DFT results

When LiSAF (space group P312) is calculated with PET-MAD-S 1.6 (machine-learned potential), the lowest optical phonon at the zone centre (negative if imaginary) is 93.22 cm⁻¹.
We ran PET-OMat-S+D3(BJ) (machine-learned potential) on CsPt<sub>2</sub>Te<sub>3</sub> (space group R-3m) and found that its lowest optical phonon at the zone centre (negative if imaginary) is 36.78 cm⁻¹.
We ran MACE-MPA-0 (machine-learned potential) on GeSi<sub>2</sub>C<sub>2</sub>Sn (space group Imm2) and found that its lowest optical phonon at the zone centre (negative if imaginary) is 78.29 cm⁻¹.
When CsInMo<sub>2</sub>O<sub>8</sub> (space group P-3m1) is calculated with DFT (PBEsol), the lowest optical phonon at the zone centre (negative if imaginary) is 18.46 cm⁻¹, the mean electronic relative permittivity is 2.973, the long-wavelength refractive index (mean over directions) is 1.724 and the birefringence (extraordinary less ordinary index) is -0.062.